First-principles data

unsupported 8-cation-layer ZrO2 (101) slab cleaved from the tetragonal P42/nmc phase, bare slab, lateral cell dimensions optimized, areas based on the original cut, indices in the 3.6 × 3.6 × 5.2 Å basis; r2SCAN+rVV10 (remark: the same calculation in HSE06 missed its lab check; the k-mesh can miss a band edge); ionisation energy (from the bulk band edge, mean of both faces): 7.64 eV